First-principles data

At the PET-MAD-S 1.6 (machine-learned potential) level, the (1 0 0) face of tetragonal Zn2Ag2Ba [I4/mmm] (7.1 Å thick layer) shows a surface energy of 0.67 J/m².
At the LC-ωPBE level, rhombohedral CuAg3O2 [R-3m] shows a theoretical widest gap near the Fermi level of 6.615 eV and a theoretical gap between filled and empty levels of 6.615 eV.
According to PBEsol, Bi substituting for Hf in HfO2 [P42/nmc] (1 in 16) (remark: doubtful: two programs disagree under PBEsol) has a substitution energy of 8.19 eV.
According to r²SCAN, the (0 1 0) face of orthorhombic GeO2 [Pna2_1] (10.8 Å thick layer) has a surface energy of 1.60 J/m².
According to PBEsol, substitutional W on the Mo site (site 2 of 4) in tetragonal Mo7V [P4/mmm] (1/28 substitution) has a lattice constant a of 4.396 Å, a lattice constant c of 6.221 Å, a mean distance from the doped site to its 8 nearest neighbours of 2.687 Å and a change in volume per atom of 0.103 %.
At the r2SCAN+rVV10+SOC level, a neutral Y vacancy in Y2Ge2Bi [P4/mbm] (30-atom cell, from the pure elements) (remark: doubtful) shows a defect formation energy of 2.57 eV.
According to HSE06, the (100) surface of ScCoH3 [Cmcm] (5.2 Å film) (remark: doubtful) has a work function of 2.59 eV.
According to r²SCAN, trigonal AlGa5As6 [P31m] has a theoretical widest gap near the Fermi level of 1.092 eV and a theoretical gap between filled and empty levels of 1.092 eV.
At the HSE12 level, the (100) surface of PbCd4Te5 [Imm2] (9.2 Å film) shows an electron affinity of 3.31 eV.
According to HSE06, substitutional N on the O site (site 1 of 8) in rhombohedral ZnMg3O4 [R3m] (x_N = 12.5%) has a theoretical widest gap near the Fermi level of 3.104 eV and a theoretical gap between filled and empty levels of 0.000 eV.
At the r²SCAN level, the (1 0 0) face of CaCl2-type PtO2 (6.7 Å thick layer) shows a mean distance to the nearest neighbour of 1.985 Å, a distance between the film's outermost nuclei of 6.335 Å and a shortest distance between two atoms of 1.970 Å.
According to PET-MAD-S 1.6 (machine-learned potential), orthorhombic GaZr4Hf2Sb2 [Amm2] has a volume of 21.9 Å³ per atom.